YAcF<sub>6</sub> [#11] by r2SCAN+rVV10 → total magnetic moment per atom 0.00 μB per atom